{"formula": "ordered HgSe0.5Te0.5", "sg": "I-42d, no. 122", "xc": "vdW-DF-cx", "remark": "doubtful: it includes the strain energy of another functional's geometry", "formation energy from the elements [eV/atom]": -0.1}